Calculated properties

Q: What does hybrid DFT (HSE06) give for Al$_3$Ru$_2$ in I4/mmm, No. 139 (uniaxial [100] strain of -2%)?
A: The lowest optical-branch frequency at the BZ center (negative for an imaginary mode) is 150.4 1/cm.